At the r²SCAN+rVV10 level, one Cu atom on free-standing monolayer 1H-WSe2 with two neighbouring Se vacancies in the upper face (where it lands from above) (remark: this method missed its lab check) shows a height above the sheet's mid-plane of 1.70 Å.
At the PBEsol on r²SCAN geometries level, solute Au atoms in tetragonal Mo2N (dimolybdenum nitride) (space group I41/amd) (rich limits set by the pure elements or spontaneous vacancies, ignoring other compounds) (remark: not checked against measurements; the host's order may not be its lowest; the perfect host can distort, which makes this less sure; a lower, rearranged form of the interstitial may be missing; this route is in doubt) shows an equilibrium activation energy of diffusion as an interstitial, from its most stable site (Mo-rich) of 6.23 eV and an equilibrium activation energy of diffusion as an interstitial, from its most stable site (N-rich) of 6.53 eV.
At the r²SCAN+rVV10 level, the reaction Si-F + HF → Si-F + HF of one molecule with one Si-F bond in fluorosilicate glass (SiOF) with 7% F (modelled as Si36F8O68) (at one 1.58 Å bond picked for a low transition state, with the attacked Si bonded to F at 1.58, O at 1.60, O at 1.61 and O at 1.61 Å, and the leaving F to Si at 1.58 Å, the 1st of 2 such, with the molecule beside it, before it reacts) (remark: the glass is a bond-switching model) shows a Bader charge of the attacked Si of 3.28 e, a Bader charge of the leaving F of -0.85 e, a Bader charge of the molecule's F of -0.80 e and a Bader charge of the transferred H of 0.78 e.
At the r²SCAN+rVV10//rev-vdW-DF2 level, Ti(CH3CH(CH3)O)2 adsorbed on Al-terminated γ-TiAl(110) (remark: the same calculation in rev-vdW-DF2 missed its lab check; the energy of spin polarization is rev-vdW-DF2's; the slab's lower magnetic state isn't used) shows a formation energy (against Ti(s), CH4(g), H2O(g) and H2(g)) of 0.63 eV.